Simulation summary

TASK on r2SCAN geometries predicts that P63mc 4H-SiC with 0.781% substitution of C by In (3.8×10²⁰ cm⁻³) (charge-neutral periodic doping, hexagonal site bonded to 4 silicon atoms, cell fixed to the undoped r2SCAN lattice, dopant site symmetry 3m, no spin-orbit interaction) (remark: not checked against measurements; another form is close in energy, and other methods may prefer it) has a computed mean energy of the lowest minority-spin In p level in the gap (above the valence band edge) of 1.24 eV, a computed bottom of the lowest minority-spin In p level in the gap (above the valence band edge) of 1.21 eV, a computed top of the lowest minority-spin In p level in the gap (above the valence band edge) of 1.26 eV, a filling of the lowest minority-spin In p level in the gap of 100 % and a share on In of the lowest minority-spin In p level in the gap of 31 %.